Simulation summary

Calculations on the reaction Ru(EtCp)(dmpd)* + O* → Ru(CH3C(CH2)CC(CH2)CH3)(EtCp)* + OH* on Ru(10-11) (dmpd: 2,4-dimethylpentadienyl) with harmonic transition-state theory on rev-vdW-DF2 (remark: this method missed its lab check on barriers) yield a log10(kf/s⁻¹) at 200 °C, per site at unit coverages of -3.7, a log10(kf/s⁻¹) at 300 °C, per site at unit coverages of -0.7, a log10(kf/s⁻¹) at 400 °C, per site at unit coverages of 1.4 and a log10 of the site-normalized backward rate constant in s⁻¹ at unit coverages, 300 °C of -23.5.